{"formula": "the reaction cyclo[CCCH2CH2CHCHCH2CH]* + O* → cyclo[CCCH2CH2CCHCH2CH]* + OH* on Ru(0001)", "xc": "harmonic transition-state theory on RPBE//rev-vdW-DF2", "log10 of the forward rate constant in s⁻¹ (200 °C, per site at unit coverages)": -1.2, "log10 of the forward rate constant in s⁻¹ (300 °C, per site at unit coverages)": 1.4, "log10 of the forward rate constant in s⁻¹ (400 °C, per site at unit coverages)": 3.2, "log10 of the backward rate constant in s⁻¹ (300 °C, per site at unit coverages)": 5.6}
{"formula": "surface reaction Mo(CO)₂_ads → Mo(CO)_ads + CO_ads over Mo(110)", "xc": "harmonic transition-state theory on optB88-vdW//rev-vdW-DF2", "remark": "the same calculation in rev-vdW-DF2 missed its lab check on barriers; an earlier saddle may be higher; the saddle is mainly another motion than the bond's breaking", "log10 of the forward rate constant in s⁻¹ (200 °C)": 9.0, "log10 of the forward rate constant in s⁻¹ (300 °C)": 9.7, "log10 of the forward rate constant in s⁻¹ (400 °C)": 10.2, "log10 of the backward rate constant in s⁻¹ (300 °C, per site at unit coverages)": 12.6}